Computed values

| Compound | Case | Functional | Remark | Result |
|---|---|---|---|---|
| Cl:Si<sub>0.5</sub>Ge<sub>0.5</sub>(100)-2×1 with one terminal Cl on each of the two atoms of every dimer | one impact of a neutral 35 eV Ar atom, incident along the surface normal, aim point 0.1 Å from the topmost Si, trajectory 0.64 Å from Cl (1.9 Å above the top) and 0.10 Å from a top Si, T = 0 K | r²SCAN molecular dynamics | the slab is thin for this impact; one trajectory, not a mean | kinetic energy of the atoms that stay (at the run's end, after 464 fs) 7.92 eV; gain in potential energy (at the run's end, after 464 fs) 12.56 eV; energy carried off by the damping that stands for the surrounding solid (at the run's end, after 464 fs) 12.86 eV |
| Si(100)-(2×1):Br with one Br per dimer Si atom | one impact of a neutral 25 eV Ne atom, incident along the surface normal, aim point 0.1 Å from the topmost Si, trajectory 0.77 Å from Br (2.1 Å above the top) and 0.10 Å from a top Si, T = 0 K | r²SCAN molecular dynamics | one trajectory, not a mean | kinetic energy of the atoms that stay (at the run's end, after 499 fs) 3.75 eV; gain in potential energy (at the run's end, after 499 fs) 8.15 eV; energy carried off by the damping that stands for the surrounding solid (at the run's end, after 499 fs) 3.59 eV |
| β-Si<sub>3</sub>N<sub>4</sub>(0001) with OH and NH coverages of 6.0 and 6.0 nm⁻² | one impact of a neutral 50 eV Ar atom, incident along the normal, on a line that passes 1.51 Å from H 1.1 Å above the top and 0.44 Å from H 0.5 Å above the top, slab at 0 K | r²SCAN molecular dynamics | one trajectory, not a mean | kinetic energy of the atoms that stay (at the run's end, after 326 fs) 6.23 eV; gain in potential energy (at the run's end, after 326 fs) 12.55 eV; energy carried off by the damping that stands for the surrounding solid (at the run's end, after 326 fs) 25.62 eV |
| OCH<sub>3</sub>-bearing α-cristobalite SiO<sub>2</sub>(101), 4.9 per nm² | one impact of a neutral 25 eV Ar atom, θ = 0°, aim point 0.1 Å from the topmost Si atom, impact parameters 1.24 Å to H at 1.9 Å above the top and 1.33 Å to C at 0.8 Å above the top, T = 0 K | r²SCAN molecular dynamics | the total energy wasn't well conserved; one trajectory, not a mean | kinetic energy of the atoms that stay (at the run's end, after 318 fs) 6.62 eV; gain in potential energy (at the run's end, after 318 fs) 6.37 eV; energy carried off by the damping that stands for the surrounding solid (at the run's end, after 318 fs) 11.20 eV |
| substrate-free single-layer h-BN | one impact of a neutral 25 eV H atom, incident along the normal, on a line that passes 0.71 Å from B at the top and 0.73 Å from N at the top, slab at 0 K | r²SCAN molecular dynamics | one trajectory, not a mean | kinetic energy of the atoms that stay (at the run's end, after 87 fs) 2.17 eV; gain in potential energy (at the run's end, after 87 fs) 1.91 eV; energy carried off by the damping that stands for the surrounding solid (at the run's end, after 87 fs) 0.11 eV |
| adsorbate-free W(110) | one impact of a neutral 25 eV Xe atom, arriving at 90° to the surface plane, directed at a point 0.1 Å from the highest tungsten atom, line of approach 0.10 Å from top W and 1.48 Å from W 2.1 Å down from the top, target at 0 K | r²SCAN molecular dynamics | one trajectory, not a mean | kinetic energy of the atoms that stay (at the run's end, after 417 fs) 5.18 eV; gain in potential energy (at the run's end, after 417 fs) 10.61 eV; energy carried off by the damping that stands for the surrounding solid (at the run's end, after 417 fs) 6.80 eV |
| pristine (100) facet of MgO | one impact of a neutral 25 eV H atom, incident along the normal, aimed at a point 0.1 Å from the highest Mg atom, on a line that passes 0.10 Å from Mg at the top and 0.09 Å from O 2.1 Å below the top, slab at 0 K | r²SCAN molecular dynamics | the pseudopotentials make the closest collision's repulsion too high; one trajectory, not a mean | kinetic energy of the atoms that stay (at the run's end, after 84 fs) 1.58 eV; gain in potential energy (at the run's end, after 84 fs) 1.95 eV; energy carried off by the damping that stands for the surrounding solid (at the run's end, after 84 fs) 0.02 eV |